{"compound": "H-covered Si(001)-2×1", "system": "band of the bend of SiH bonded to two Si (mixed with the bend of H bonded to two Si; the lower in wavenumber of 2 such; one mode per cell) at the reacting site after the step H* + H* → H2(g) (with both atoms from the first of two neighbouring top atoms that aren't dimerised (SiH-H and SiH-H); each site atom also has an outer H), 2.4 nm² cell", "method": "PBEsol", "remark": "not checked against measurements; the product may have lower forms", "integrated IR absorption intensity per cell, polarised along the surface normal [km/mol]": 0.1}
{"compound": "α-cristobalite SiO₂(101) slab bearing 4.9 single silanols (≡Si-OH) per square nanometer of surface", "system": "band of the O-H stretch of weakly hydrogen-bonded OH bonded to Si (the lower in wavenumber of 2 such; one mode per cell) at the reacting site before the step O-HfCl3* + NH3 → O-HfCl2(NH2)* + HCl (earlier: HfCl4 binds at O-H and loses Cl as HCl), simulation cell of 1.6 nm²", "method": "PBEsol", "remark": "not checked against measurements; rough, from few k-points", "in-plane infrared intensity I_x + I_y per cell [km/mol]": 770}